Compound	Space group	Method	Remark	Magnetization M [Bohr magnetons per atom]
LiMnIrO₆	P312	DFT (r2SCAN)	doubtful	0.1